Relaxed structures from a DFT study of these cases:
- the reaction Sn* + F* + Hdmae(g) → Sn(dmae)* + HF(g) (dmae = 2-dimethylaminoethoxide) at a top Sn atom (originally bonded to 6 F) on SnF4(001)
- the reaction Sn(dmae)* + 3 F* → Sn vacancy + SnF3(dmae)(g) (dmae = 2-dimethylaminoethoxide) at a top Sn atom (originally bonded to 6 F) on SnF4(001)
- the reaction Sn* + 4 F* → Sn vacancy + SnF4(g) at a top Sn atom (originally bonded to 6 F) on SnF4(001)
- the reaction Sn* + 4 F* + Hdmae(g) → Sn vacancy + SnF3(dmae)(g) + HF(g) (dmae = 2-dimethylaminoethoxide) at a top Sn atom (originally bonded to 6 F) on SnF4(001)
- the etch reaction SnF4(s) + Hdmae(g) → SnF3(dmae)(g) + HF(g) (dmae = 2-dimethylaminoethoxide) of bulk SnF4 (I4/mmm)
- a top Sn atom (originally bonded to 6 F) carrying 1 dmae (the surface has 1 F fewer; dmae = 2-dimethylaminoethoxide) on SnF4(001)

They can include metastable forms and reference structures, such as a clean host or a free molecule. Learned potentials proposed many of the starting structures, and made any amorphous part.

A slab (C4F119H10NOSn30), relaxed in r2SCAN+rVV10 with the first 40 atoms held:
165
Lattice="12.8433 0 0 0.0001 12.8432 0 0 0 30" pbc="T T F"
F 6.421 -0.001 6
F 2.568 1.284 6
F 11.558 2.568 6
F 7.705 3.852 6
F 3.853 5.136 6
F 0 6.421 6
F 8.99 7.705 6
F 5.137 8.99 6
F 1.284 10.274 6
F 10.274 11.558 6
Sn 6.421 -0.001 7.871
F 4.495 0.642 7.851
F 10.916 0.641 7.852
Sn 2.568 1.284 7.872
F 0.641 1.926 7.852
F 7.064 1.926 7.851
Sn 11.558 2.568 7.872
F 3.21 3.21 7.852
F 9.632 3.211 7.852
Sn 7.705 3.852 7.872
F 5.779 4.495 7.852
F 12.201 4.494 7.852
Sn 3.852 5.137 7.872
F 1.926 5.779 7.852
F 8.348 5.779 7.852
Sn -0.001 6.421 7.871
F 4.495 7.063 7.851
F 10.916 7.063 7.852
Sn 8.99 7.705 7.872
F 0.642 8.347 7.852
F 7.063 8.348 7.852
Sn 5.137 8.989 7.872
F 3.21 9.632 7.852
F 9.633 9.632 7.852
Sn 1.284 10.274 7.872
F 5.779 10.916 7.852
F 12.201 10.916 7.852
Sn 10.274 11.558 7.872
F 1.927 12.2 7.852
F 8.348 12.2 7.852
F 12.838 0 9.804
F 2.571 1.285 9.762
F 8.987 1.28 9.812
F 5.136 2.559 9.809
F 11.557 2.568 9.761
F 7.702 3.847 9.761
F 1.283 3.856 9.806
F 3.854 5.145 9.762
F 10.276 5.138 9.813
F 0.002 6.422 9.761
F 6.417 6.429 9.812
F 2.577 7.715 9.825
F 8.985 7.703 9.762
F 5.137 8.991 9.761
F 11.571 8.983 9.808
F 1.288 10.274 9.762
F 7.69 10.27 9.81
F 3.862 11.553 9.843
F 10.27 11.557 9.762
F 6.422 12.839 9.76
Sn 0.002 0 11.694
F 4.525 0.636 11.724
F 10.915 0.632 11.7
Sn 8.99 1.279 11.702
F 0.637 1.932 11.694
F 7.05 1.886 11.72
Sn 5.137 2.569 11.698
F 3.214 3.228 11.694
F 9.627 3.207 11.694
Sn 1.284 3.856 11.696
F 5.778 4.492 11.681
F 12.202 4.499 11.704
Sn 10.273 5.133 11.703
F 1.925 5.783 11.7
F 8.345 5.766 11.699
Sn 6.42 6.417 11.702
F 4.508 7.104 11.737
F 10.916 7.058 11.711
Sn 2.569 7.709 11.714
F 0.644 8.358 11.708
F 7.034 8.351 11.729
Sn 11.559 8.988 11.698
F 3.237 9.629 11.745
F 9.636 9.619 11.664
Sn 7.708 10.269 11.698
F 5.783 10.919 11.738
F 12.203 10.917 11.708
Sn 3.856 11.561 11.734
F 1.925 12.204 11.688
F 8.322 12.205 11.71
F 0.015 0.01 13.584
F 2.592 1.341 13.597
F 8.991 1.278 13.589
F 5.139 2.59 13.586
F 11.545 2.555 13.642
F 7.683 3.764 13.648
F 1.275 3.866 13.586
F 10.268 5.104 13.593
F 6.42 6.371 13.587
F 2.548 7.705 13.6
F 11.541 8.998 13.587
F 7.812 10.233 13.577
F 3.78 11.626 13.621
F 10.247 11.567 13.649
F 3.861 5.198 13.658
F 12.83 6.448 13.675
F 8.964 7.64 13.665
F 1.314 10.284 13.673
F 5.194 9.329 13.905
F 6.344 12.579 13.898
Sn 2.615 1.384 15.482
F 0.663 1.956 15.542
Sn 11.562 2.553 15.528
Sn 7.657 3.716 15.533
Sn 3.886 5.297 15.544
Sn 10.246 11.527 15.534
F 10.997 0.595 15.604
F 9.606 3.115 15.592
F 3.162 3.344 15.569
F 5.77 4.47 15.594
F 12.191 4.495 15.569
F 8.37 5.646 15.612
F 1.924 5.87 15.604
Sn 12.813 6.452 15.562
F 10.863 7.029 15.587
F 4.521 7.198 15.581
Sn 8.906 7.637 15.553
F 6.951 8.062 15.608
F 0.521 8.415 15.644
F 9.603 9.589 15.563
Sn 1.315 10.307 15.559
F 12.205 10.932 15.553
F 1.97 12.27 15.562
F 4.575 0.947 15.651
F 7.024 1.78 15.686
F 3.086 9.357 15.724
F 8.449 12.47 15.718
Sn 5.217 9.246 15.795
Sn 6.324 12.554 15.786
F 6.932 10.54 15.97
O 4.683 11.282 16.291
F 2.552 1.373 17.379
F 11.566 2.557 17.408
F 7.675 3.712 17.425
F 3.9 5.203 17.422
F 12.807 6.407 17.438
F 8.958 7.691 17.432
F 1.289 10.446 17.44
F 10.292 11.458 17.421
F 5.238 8.818 17.641
C 4.315 11.497 17.672
H 3.636 12.349 17.713
N 6.348 0.037 17.967
H 4.68 1.369 18.047
H 6.28 2.157 17.98
H 3.786 10.623 18.046
H 8.297 0.845 18.113
H 8.224 11.913 18.226
C 5.711 1.325 18.381
C 7.736 -0.001 18.505
H 6.196 10.841 18.479
C 5.559 11.726 18.504
H 5.742 1.364 19.472
H 5.296 11.948 19.541
H 7.678 0.074 19.592

A slab (C4F119H10NOSn30), relaxed in r2SCAN+rVV10 with the first 40 atoms held:
165
Lattice="12.8433 0 0 0.0001 12.8432 0 0 0 30" pbc="T T F"
F 6.421 -0.001 6
F 2.568 1.284 6
F 11.558 2.568 6
F 7.705 3.852 6
F 3.853 5.136 6
F 0 6.421 6
F 8.99 7.705 6
F 5.137 8.99 6
F 1.284 10.274 6
F 10.274 11.558 6
Sn 6.421 -0.001 7.871
F 4.495 0.642 7.851
F 10.916 0.641 7.852
Sn 2.568 1.284 7.872
F 0.641 1.926 7.852
F 7.064 1.926 7.851
Sn 11.558 2.568 7.872
F 3.21 3.21 7.852
F 9.632 3.211 7.852
Sn 7.705 3.852 7.872
F 5.779 4.495 7.852
F 12.201 4.494 7.852
Sn 3.852 5.137 7.872
F 1.926 5.779 7.852
F 8.348 5.779 7.852
Sn -0.001 6.421 7.871
F 4.495 7.063 7.851
F 10.916 7.063 7.852
Sn 8.99 7.705 7.872
F 0.642 8.347 7.852
F 7.063 8.348 7.852
Sn 5.137 8.989 7.872
F 3.21 9.632 7.852
F 9.633 9.632 7.852
Sn 1.284 10.274 7.872
F 5.779 10.916 7.852
F 12.201 10.916 7.852
Sn 10.274 11.558 7.872
F 1.927 12.2 7.852
F 8.348 12.2 7.852
F 0.002 0.002 9.803
F 6.419 -0.001 9.76
F 2.572 1.284 9.761
F 8.987 1.282 9.802
F 5.135 2.559 9.798
F 11.565 2.568 9.762
F 7.706 3.849 9.762
F 1.289 3.85 9.82
F 3.855 5.136 9.762
F 10.278 5.137 9.815
F 0.001 6.421 9.761
F 6.42 6.441 9.813
F 2.57 7.695 9.815
F 8.987 7.705 9.761
F 5.135 8.993 9.761
F 11.554 8.986 9.812
F 1.284 10.274 9.762
F 7.695 10.272 9.836
F 3.854 11.564 9.821
F 10.268 11.558 9.762
Sn 12.839 -0.001 11.693
F 4.514 0.635 11.721
F 10.917 0.646 11.675
Sn 8.993 1.283 11.692
F 0.674 1.915 11.725
F 7.062 1.896 11.705
Sn 5.141 2.568 11.686
F 3.208 3.183 11.714
F 9.646 3.206 11.697
Sn 1.289 3.852 11.709
F 5.787 4.497 11.665
F 12.204 4.494 11.704
Sn 10.278 5.134 11.705
F 1.935 5.778 11.71
F 8.352 5.778 11.698
Sn 6.424 6.42 11.703
F 4.502 7.084 11.739
F 10.915 7.062 11.711
Sn 2.565 7.707 11.705
F 0.635 8.347 11.708
F 7.042 8.354 11.735
Sn 11.552 8.99 11.702
F 3.216 9.626 11.689
F 9.62 9.618 11.702
Sn 7.697 10.276 11.726
F 5.777 10.935 11.732
F 12.194 10.914 11.693
Sn 3.845 11.56 11.71
F 1.924 12.224 11.705
F 8.305 12.214 11.72
F 12.804 0 13.579
F 9.013 1.269 13.58
F 5.216 2.625 13.566
F 7.778 3.813 13.64
F 1.28 3.861 13.595
F 3.854 5.086 13.649
F 10.286 5.137 13.596
F 6.438 6.388 13.591
F 2.566 7.731 13.592
F 11.523 8.986 13.592
F 7.724 10.286 13.615
F 3.764 11.5 13.591
F 10.226 11.563 13.595
F 11.606 2.555 13.669
F 0.013 6.426 13.675
F 8.942 7.672 13.676
F 1.233 10.293 13.664
F 2.834 1.223 13.822
F 5.213 9.169 13.793
F 6.149 12.752 13.929
F 4.503 7.066 15.445
Sn 7.773 3.753 15.525
F 5.839 4.433 15.544
Sn 3.894 5.116 15.537
Sn 10.173 11.575 15.48
F 10.929 0.617 15.588
F 7.323 1.784 15.644
F 0.78 1.906 15.592
Sn 11.708 2.522 15.554
F 9.738 3.205 15.616
F 12.267 4.488 15.61
F 8.398 5.703 15.641
F 1.981 5.864 15.623
Sn 0.032 6.439 15.562
F 10.916 7.062 15.583
Sn 8.969 7.659 15.561
F 0.628 8.385 15.588
F 9.52 9.632 15.558
F 3.184 9.703 15.595
Sn 1.234 10.346 15.552
F 12.088 10.865 15.572
F 1.65 12.313 15.615
F 8.275 12.265 15.629
Sn 2.82 1.208 15.709
F 2.995 3.309 15.676
F 6.999 8.166 15.713
Sn 5.114 9.023 15.674
Sn 6.15 0.016 15.815
F 4.872 1.689 15.918
F 4.124 12.352 16.038
O 6.176 10.74 16.248
F 11.633 2.494 17.432
F 7.696 3.745 17.418
F 4.021 5.18 17.413
F 12.834 6.447 17.438
F 9.009 7.737 17.443
F 1.246 10.313 17.432
H 7.905 10.739 17.406
F 10.176 11.509 17.376
F 4.796 8.674 17.514
C 6.834 10.591 17.541
F 2.577 1.27 17.579
H 6.668 9.592 17.932
N 6.479 0.15 17.993
H 8.043 1.579 17.972
H 8.6 12.726 18.001
H 5.729 2.105 18.302
C 7.86 0.585 18.367
H 4.494 0.82 18.38
H 5.15 11.448 18.537
C 6.229 11.6 18.485
C 5.515 1.091 18.633
H 7.901 0.621 19.457
H 6.656 11.509 19.486
H 5.658 1.021 19.713

A slab (C4F119H10NOSn30), relaxed in r2SCAN+rVV10 with the first 40 atoms held:
165
Lattice="12.8433 0 0 0.0001 12.8432 0 0 0 30" pbc="T T F"
F 6.421 -0.001 6
F 2.568 1.284 6
F 11.558 2.568 6
F 7.705 3.852 6
F 3.853 5.136 6
F 0 6.421 6
F 8.99 7.705 6
F 5.137 8.99 6
F 1.284 10.274 6
F 10.274 11.558 6
Sn 6.421 -0.001 7.871
F 4.495 0.642 7.851
F 10.916 0.641 7.852
Sn 2.568 1.284 7.872
F 0.641 1.926 7.852
F 7.064 1.926 7.851
Sn 11.558 2.568 7.872
F 3.21 3.21 7.852
F 9.632 3.211 7.852
Sn 7.705 3.852 7.872
F 5.779 4.495 7.852
F 12.201 4.494 7.852
Sn 3.852 5.137 7.872
F 1.926 5.779 7.852
F 8.348 5.779 7.852
Sn -0.001 6.421 7.871
F 4.495 7.063 7.851
F 10.916 7.063 7.852
Sn 8.99 7.705 7.872
F 0.642 8.347 7.852
F 7.063 8.348 7.852
Sn 5.137 8.989 7.872
F 3.21 9.632 7.852
F 9.633 9.632 7.852
Sn 1.284 10.274 7.872
F 5.779 10.916 7.852
F 12.201 10.916 7.852
Sn 10.274 11.558 7.872
F 1.927 12.2 7.852
F 8.348 12.2 7.852
F 0.001 0.007 9.804
F 6.417 -0.001 9.76
F 2.57 1.283 9.761
F 8.979 1.287 9.819
F 11.566 2.568 9.762
F 1.295 3.845 9.831
F 7.707 3.85 9.762
F 3.854 5.132 9.762
F 10.276 5.136 9.814
F 6.422 6.421 9.813
F 12.842 6.418 9.761
F 2.559 7.682 9.802
F 8.989 7.704 9.761
F 5.137 8.993 9.761
F 11.557 8.989 9.814
F 1.281 10.28 9.762
F 7.708 10.274 9.817
F 3.85 11.577 9.772
F 10.269 11.562 9.762
F 5.134 2.56 9.856
F 3.201 9.622 11.631
Sn 12.837 0.001 11.694
F 4.5 0.633 11.736
F 10.913 0.646 11.684
Sn 8.99 1.284 11.709
F 0.68 1.915 11.736
F 7.058 1.898 11.735
Sn 5.139 2.561 11.748
F 3.211 3.188 11.75
F 9.646 3.208 11.706
Sn 1.288 3.852 11.721
F 5.785 4.491 11.707
F 12.206 4.499 11.706
Sn 10.279 5.136 11.704
F 1.938 5.776 11.714
F 8.352 5.778 11.709
Sn 6.422 6.417 11.702
F 4.496 7.061 11.712
F 10.918 7.064 11.707
Sn 2.566 7.704 11.693
F 0.636 8.345 11.706
F 7.056 8.346 11.707
Sn 11.554 8.991 11.705
F 9.627 9.637 11.703
Sn 7.7 10.274 11.707
F 5.782 10.94 11.692
F 12.186 10.92 11.698
Sn 3.845 11.552 11.659
F 1.928 12.232 11.704
F 8.307 12.213 11.724
F 3.8 11.435 13.53
F 12.795 0.003 13.578
F 9.014 1.283 13.596
F 5.205 2.623 13.637
F 7.761 3.813 13.638
F 1.288 3.878 13.607
F 10.29 5.15 13.594
F 6.429 6.408 13.592
F 2.584 7.731 13.582
F 11.529 8.995 13.594
F 7.687 10.279 13.596
F 11.622 2.577 13.666
F 3.867 5.102 13.679
F 0.029 6.446 13.679
F 8.977 7.723 13.658
F 5.159 9.034 13.664
F 1.231 10.291 13.651
F 10.175 11.584 13.656
F 6.201 0.072 13.911
F 2.889 1.285 13.887
Sn 7.807 3.798 15.523
F 4.508 7.073 15.549
Sn 8.978 7.705 15.544
Sn 5.113 9.022 15.549
Sn 1.224 10.375 15.539
Sn 10.149 11.618 15.541
F 10.91 0.662 15.582
F 0.792 1.931 15.585
Sn 11.726 2.548 15.552
F 9.77 3.265 15.599
F 5.843 4.446 15.576
F 12.29 4.514 15.61
Sn 3.891 5.122 15.565
F 8.381 5.757 15.562
F 1.994 5.895 15.64
Sn 0.035 6.466 15.567
F 10.923 7.088 15.582
F 7.019 8.266 15.617
F 0.63 8.411 15.595
F 3.185 9.684 15.573
F 9.53 9.669 15.611
F 12.077 10.886 15.584
F 1.628 12.333 15.574
F 7.386 1.829 15.711
F 8.213 12.25 15.718
Sn 6.124 0.088 15.799
Sn 2.832 1.222 15.777
F 2.974 3.334 15.753
F 6.047 10.816 15.791
F 4.1 12.373 15.775
O 4.882 1.7 16.391
F 11.653 2.528 17.431
F 7.77 3.88 17.415
F 4.024 5.179 17.445
F 0.001 6.472 17.443
F 8.981 7.709 17.424
F 5.051 8.97 17.439
F 1.296 10.343 17.419
F 10.225 11.608 17.428
F 2.389 1.107 17.618
C 5.115 2.156 17.744
H 5.385 3.212 17.732
N 6.252 12.791 17.99
H 7.224 1.796 18.125
H 7.501 11.091 18.117
H 5.051 11.055 18.2
H 4.139 12.587 18.232
H 8.361 12.646 18.166
H 4.192 2.04 18.308
C 6.257 1.38 18.4
C 5.053 12.088 18.538
C 7.475 12.112 18.492
H 6.155 1.432 19.486
H 5.131 12.114 19.627
H 7.432 12.1 19.582

A slab (C4F119H10NOSn30), relaxed in r2SCAN+rVV10 with the first 40 atoms held:
165
Lattice="12.8433 0 0 0.0001 12.8432 0 0 0 30" pbc="T T F"
F 6.421 -0.001 6
F 2.568 1.284 6
F 11.558 2.568 6
F 7.705 3.852 6
F 3.853 5.136 6
F 0 6.421 6
F 8.99 7.705 6
F 5.137 8.99 6
F 1.284 10.274 6
F 10.274 11.558 6
Sn 6.421 -0.001 7.871
F 4.495 0.642 7.851
F 10.916 0.641 7.852
Sn 2.568 1.284 7.872
F 0.641 1.926 7.852
F 7.064 1.926 7.851
Sn 11.558 2.568 7.872
F 3.21 3.21 7.852
F 9.632 3.211 7.852
Sn 7.705 3.852 7.872
F 5.779 4.495 7.852
F 12.201 4.494 7.852
Sn 3.852 5.137 7.872
F 1.926 5.779 7.852
F 8.348 5.779 7.852
Sn -0.001 6.421 7.871
F 4.495 7.063 7.851
F 10.916 7.063 7.852
Sn 8.99 7.705 7.872
F 0.642 8.347 7.852
F 7.063 8.348 7.852
Sn 5.137 8.989 7.872
F 3.21 9.632 7.852
F 9.633 9.632 7.852
Sn 1.284 10.274 7.872
F 5.779 10.916 7.852
F 12.201 10.916 7.852
Sn 10.274 11.558 7.872
F 1.927 12.2 7.852
F 8.348 12.2 7.852
F -0.001 0 9.813
F 2.57 1.285 9.762
F 8.991 1.286 9.818
F 5.134 2.558 9.819
F 11.56 2.568 9.761
F 7.702 3.848 9.761
F 1.284 3.854 9.815
F 3.852 5.144 9.762
F 10.276 5.135 9.815
F 0.003 6.42 9.761
F 6.414 6.423 9.805
F 2.576 7.717 9.831
F 8.984 7.703 9.762
F 5.138 8.992 9.761
F 11.583 8.981 9.802
F 1.289 10.276 9.762
F 7.687 10.271 9.772
F 10.271 11.558 9.761
F 6.422 12.839 9.76
F 3.861 11.555 9.857
F 9.643 9.623 11.632
Sn 0.004 0 11.703
F 4.523 0.636 11.735
F 10.918 0.634 11.707
Sn 8.99 1.278 11.708
F 0.642 1.93 11.709
F 7.051 1.886 11.724
Sn 5.137 2.568 11.709
F 3.212 3.223 11.706
F 9.627 3.205 11.703
Sn 1.285 3.857 11.705
F 5.775 4.492 11.684
F 12.201 4.496 11.708
Sn 10.273 5.133 11.705
F 1.922 5.785 11.707
F 8.345 5.764 11.698
Sn 6.42 6.416 11.694
F 4.506 7.102 11.737
F 10.918 7.058 11.706
Sn 2.57 7.71 11.721
F 7.033 8.349 11.704
F 0.645 8.359 11.714
Sn 11.56 8.987 11.693
Sn 7.712 10.266 11.658
F 5.788 10.921 11.737
F 12.203 10.917 11.712
Sn 3.86 11.56 11.748
F 1.93 12.207 11.706
F 8.323 12.204 11.692
F 3.233 9.633 11.75
F 7.829 10.22 13.53
F 0.014 0.007 13.593
F 2.607 1.339 13.639
F 8.985 1.266 13.596
F 5.139 2.591 13.597
F 1.27 3.868 13.594
F 10.269 5.107 13.595
F 6.419 6.373 13.578
F 2.542 7.71 13.607
F 11.534 9.006 13.582
F 3.798 11.627 13.637
F 11.542 2.555 13.659
F 7.68 3.754 13.657
F 3.844 5.2 13.666
F 12.818 6.45 13.68
F 8.974 7.652 13.652
F 1.32 10.288 13.679
F 10.23 11.581 13.664
F 5.134 9.312 13.888
F 6.349 12.622 13.912
Sn 2.623 1.385 15.524
Sn 11.559 2.556 15.545
Sn 7.646 3.727 15.542
Sn 8.888 7.646 15.539
F 12.191 10.93 15.546
Sn 10.242 11.534 15.548
F 10.999 0.597 15.616
F 0.663 1.959 15.564
F 9.595 3.109 15.61
F 3.156 3.348 15.6
F 5.759 4.488 15.583
F 12.176 4.501 15.583
Sn 3.873 5.304 15.552
F 8.377 5.656 15.585
F 1.907 5.868 15.61
Sn 12.798 6.456 15.567
F 10.853 7.051 15.596
F 4.49 7.214 15.585
F 6.931 8.05 15.572
F 0.525 8.415 15.639
F 9.581 9.606 15.572
Sn 1.299 10.312 15.565
F 1.976 12.264 15.577
F 4.592 0.962 15.712
F 7.014 1.792 15.719
Sn 5.199 9.253 15.778
F 3.086 9.396 15.756
F 6.892 10.522 15.774
Sn 6.333 12.545 15.8
F 8.449 12.469 15.792
O 4.721 11.303 16.393
F 2.542 1.347 17.415
F 11.555 2.559 17.424
F 7.657 3.803 17.429
F 3.891 5.231 17.431
F 12.793 6.423 17.443
F 8.921 7.721 17.419
F 1.236 10.445 17.445
F 10.296 11.471 17.438
F 5.315 8.809 17.62
C 4.267 11.535 17.747
H 3.211 11.804 17.736
N 6.476 12.673 17.99
H 4.627 0.801 18.126
H 8.174 1.079 18.115
H 6.619 1.938 18.169
H 6.682 10.559 18.228
H 8.212 11.473 18.202
H 4.385 10.612 18.311
C 5.043 12.678 18.401
C 7.154 1.052 18.492
C 7.178 11.474 18.538
H 4.993 12.577 19.488
H 7.169 1.008 19.582
H 7.149 11.548 19.627

A molecule (C4F3H10NOSn), relaxed in r2SCAN+rVV10:
20
C4F3H10NOSn
Sn -1.844 0.653 -0.034
F -2.083 0.184 1.817
F -1.218 2.459 -0.236
F -3.696 0.912 -0.401
O -1.501 -0.516 -1.588
C -0.172 -0.918 -1.815
C 0.827 -0.072 -1.027
N 0.349 0.082 0.362
C 0.425 -1.19 1.106
C 1.089 1.131 1.083
H 0.056 -0.81 -2.88
H -0.057 -1.98 -1.562
H 0.881 0.931 -1.455
H 1.827 -0.52 -1.043
H -0.191 -1.946 0.622
H 0.048 -1.03 2.112
H 1.462 -1.538 1.141
H 2.137 0.836 1.202
H 1.023 2.064 0.53
H 0.638 1.267 2.065
